Simulation summary

r2SCAN+rVV10 gives Ir substituting for Zr in tetragonal zirconia (ZrO2) (P42/nmc) (sublattice concentration 1/16) a net spin magnetisation per cell of 1 Bohr magnetons and a maximum local spin moment of 0.569 Bohr magnetons. mTASK gives Pd substituting for Si in cubic bismuth orthosilicate (Bi4Si3O12) (I-43d) (sublattice concentration 1/6) a net spin magnetisation per cell of 1.996 Bohr magnetons and a maximum local spin moment of 0.821 Bohr magnetons. optB88-vdW predicts that P substituting for Sn (site 1 of 4) in trigonal ordered Si0.5Sn0.5 (P3m1) (sublattice concentration 1/16) (remark: doubtful: the moment doesn't fit the electron count, so bands are partly filled on this k-mesh) has a net spin magnetisation per cell of 0.632 Bohr magnetons and a maximum local spin moment of 0.049 Bohr magnetons. r2SCAN+rVV10 predicts that Bi substituting for Si in KLaSiSe4 (P21) (1 in 4) has a net spin magnetisation per cell of 1 Bohr magnetons and a maximum local spin moment of 0.248 Bohr magnetons.